Computed values

| Compound | Symmetry | System | Functional | Remark | Result |
|---|---|---|---|---|---|
| ordered Ge0.625Si0.375 | P3m1, no. 156 | +2.4% biaxial strain in (0001), no Poisson relaxation | DFT-r2SCAN | - | energy relative to the unstrained structure 15.15 meV/atom; mean in-plane stress σ∥ (positive = tensile) 4.590 GPa |
| ZrTa2C3 | C2/m, no. 12 | +2.25% biaxial strain in (001), no Poisson relaxation | MACE-MPA-0 (machine-learned potential) | - | energy relative to the unstrained structure 28.94 meV/atom; mean in-plane stress σ∥ (positive = tensile) 16.73 GPa |
| Sn5O6 | P21/c, no. 14 | -2% strain applied along the [001] axis | PBE+D3(BJ) | - | energy relative to the unstrained structure 1.466 meV/atom; applied uniaxial stress (σ > 0 for tension) -1.240 GPa |
| ordered Ge0.375Si0.625 | Cmm2, no. 35 | uniaxially strained by +1.6% along [010], zero transverse strain | MACE-MPA-0 (machine-learned potential) | - | energy relative to the unstrained structure 2.437 meV/atom; applied uniaxial stress (σ > 0 for tension) 2.239 GPa |
| ordered W0.5Mo0.5Si2 | P2, no. 3 | ε_biax = +1.5% in the (001) plane | DFT (LDA) | doubtful: it includes the strain energy of another functional's geometry | energy relative to the unstrained structure 12.66 meV/atom |
| ordered Mg0.5Zn0.5O | P-4m2, no. 115 | ε_biax = +0.75% in the (001) plane | DFT-r2SCAN | - | energy relative to the unstrained structure 0.419 meV/atom; mean in-plane stress σ∥ (positive = tensile) 0.742 GPa |
| zinc blende aluminum phosphide | - | +0.8% strain applied along the [110] axis | DFT-r2SCAN | - | energy relative to the unstrained structure 0.550 meV/atom; applied uniaxial stress (σ > 0 for tension) 1.073 GPa |
| wurtzite GaAs | P63mc | +1.5% uniaxial strain along [0001] | PW91 | - | energy relative to the unstrained structure 1.988 meV/atom; applied uniaxial stress (σ > 0 for tension) 1.868 GPa |
| HfTiCo3GeSi3 | Pm, no. 6 | [010]–[001] shear strain: +6.75% | MACE-MPA-0 (machine-learned potential) | doubtful: it relaxed to a cell whose proportions differ from the given one's by over 8% | energy relative to the unstrained structure 13.03 meV/atom; τ_shear 4.479 GPa |
| hcp copper | - | +2% strain applied along the [11-20] axis | GFN1-xTB (tight binding) | - | energy relative to the unstrained structure 0.758 meV/atom; applied uniaxial stress (σ > 0 for tension) 0.995 GPa |
| BaPbSn2O6 | P4/mmm | +3.6% shear strain between [100] and [001] | MACE-MPA-0 (machine-learned potential) | - | energy relative to the unstrained structure 4.506 meV/atom; τ_shear 2.807 GPa |
| ordered Ba0.5Sr0.5TiO3 | P4/mmm, no. 123 | ε_biax = +1.5% in the (001) plane | CHGNet 0.3.0+D3(BJ) (machine-learned potential) | - | energy relative to the unstrained structure 4.990 meV/atom; mean in-plane stress σ∥ (positive = tensile) 4.287 GPa |
| ordered Sc0.625Al0.375N | R-3m, no. 166 | -4.5% strain applied along the [1-100] axis | DFT-r2SCAN | - | energy relative to the unstrained structure 28.86 meV/atom; applied uniaxial stress (σ > 0 for tension) -20.31 GPa |
| Ga2Al2SnO8 | C2/m, no. 12 | ε_biax = -1% in the (001) plane | SevenNet-0 (machine-learned potential) | - | energy relative to the unstrained structure 2.029 meV/atom; mean in-plane stress σ∥ (positive = tensile) -2.879 GPa |
| delta-molybdenum mononitride | P63mc, no. 186 | ε_biax = +2.4% in the (0001) plane | PET-MAD-S 1.6 (machine-learned potential) | - | energy relative to the unstrained structure 14.52 meV/atom; mean in-plane stress σ∥ (positive = tensile) 9.335 GPa |
| NbOCl3 | P-421m | +1.2% uniaxial strain along [100] | r2SCAN+D3(BJ) | - | energy relative to the unstrained structure 0.041 meV/atom; applied uniaxial stress (σ > 0 for tension) 0.161 GPa |